We ran harmonic transition-state theory on RPBE//rev-vdW-DF2 on the reaction NH2* → NH* + H* on Ru(0001) precovered with 9.8 NH per nm² (1.02 nm² of surface per periodic cell) (remark: the layer rearranges into a higher form than its reference, and a lower one may exist; the barrier may be too high, as the path starts above the reactants' lowest state) and found that its 200 °C forward rate constant, log10(k/s⁻¹) is 0.8, its 300 °C forward rate constant, log10(k/s⁻¹) is 2.9 and its 400 °C forward rate constant, log10(k/s⁻¹) is 4.5.
When the reaction SiI(CH3)3* → SiI(CH3)2* + CH3* on Mo(110) is calculated with harmonic transition-state theory on RPBE//rev-vdW-DF2 (remark: the path may rise further; only an estimate, as no saddle converged; further bonds break past the saddle), the 200 °C forward rate constant, log10(k/s⁻¹) is 1.3, the 300 °C forward rate constant, log10(k/s⁻¹) is 3.4, the 400 °C forward rate constant, log10(k/s⁻¹) is 4.9 and the log10 of the reaction probability per incident gas molecule at 300 °C is -12.1.